## ZrNH in P4/nmm
B1WC results
threshold energy for strong absorption (10 per micrometer): 2.978 eV
optical reflectance for 589 nm light: 25.27 %
optical constant n at 589 nm: 3.022
imaginary refractive index (589 nm): 0.004
optical constant n at 193 nm: 2.409
imaginary refractive index (193 nm): 1.866

## Ag3AsO4 in R3c
HSE12s results
threshold energy for strong absorption (10 per micrometer): 3.720 eV
optical reflectance for 589 nm light: 13.97 %
optical constant n at 589 nm: 2.191
imaginary refractive index (589 nm): 0.065
optical constant n at 193 nm: 2.276
imaginary refractive index (193 nm): 0.760

## Ni2CaF6 in C2/m
DFT (r2SCAN) results
threshold energy for strong absorption (10 per micrometer): 6.313 eV
optical reflectance for 589 nm light: 4.336 %
optical constant n at 589 nm: 1.526
imaginary refractive index (589 nm): 0.000
optical constant n at 193 nm: 1.878
imaginary refractive index (193 nm): 0.212

## Ag3TeSeS2F in Cm
TASK results
threshold energy for strong absorption (10 per micrometer): 2.251 eV
optical reflectance for 589 nm light: 25.89 %
optical constant n at 589 nm: 3.058
imaginary refractive index (589 nm): 0.193
optical constant n at 193 nm: 1.956
imaginary refractive index (193 nm): 0.907